DFT results

We ran r2SCAN+rVV10 on a Hf1 S6 Zr3(10-1) slab [C2/m, no. 12] and found that its E_vac − EF is 4.06 eV. When Cr5 Mo4 [I4/mmm, no. 139] is calculated with DFT (r2SCAN), the largest atom-resolved magnetic moment is 2.67 μB, the magnetisation μ0M is 0.00 T, the magnitude of the spin polarization at the Fermi level is 0.00 % and the energy advantage of parallel spin alignment over the best alternative arrangement is -221 meV per magnetic atom. When a Co2 Mn1(01-11) slab [P-3m1, no. 164] is calculated with DFT (r2SCAN), the E_vac − EF is 4.56 eV. We ran vdW-DF-cx on GeMoO2 [R-3m] and found that its mass per unit volume is 7.09 g/cm3, its energy relative to competing phases is 188 meV/atom and its DOS at EF is 0.33 per eV per atom. When Li7 Nb1 O6 [R3, no. 146] is calculated with r2SCAN+rVV10, the E_f is -2.35 eV/atom. We ran DFT (r2SCAN) on La2 Mg1 Si2 [P4/mbm, no. 127] and found that its hydrogen adsorption energy calculated with the r²SCAN functional is -0.99 eV. We ran DFT (r2SCAN) on a Ge3 Nb1 Ta4(001) slab [I4/mcm, no. 140] and found that its E_vac − EF is 3.85 eV. When monoclinic FeAsO4 is calculated with r2SCAN+rVV10 (remark: without LO-TO splitting), the ω_max(Γ) is 945 cm-1.